| compound | symmetry | method | elastic stiffness coefficient c13 [GPa] | elastic stiffness coefficient c33 [GPa] | elastic stiffness coefficient c44 [GPa] | ν_VRH | polycrystalline P-wave velocity [km/s] | speed of sound (shear waves, polycrystal) [km/s] |
|---|---|---|---|---|---|---|---|---|
| MoSb | P-6m2 | DFT-PBEsol | 144.2 | 297.4 | 140.4 | 0.282 | 5.290 | 2.914 |